Si diffusion along the Σ5 (210)[001] symmetric tilt grain boundary in fcc Cu by PBEsol (remark: the same calculation in r2SCAN missed its lab check) → E<sub>m</sub> of the substitutional Si–Cu vacancy pair along [001] 0.67 eV, E<sub>m</sub> of the substitutional Si–Cu vacancy pair along [1-20] 0.68 eV, migration activation energy E<sub>m</sub> of interstitial(cy) Si parallel to [001] 0.63 eV, migration activation energy E<sub>m</sub> of interstitial(cy) Si parallel to [1-20] 1.19 eV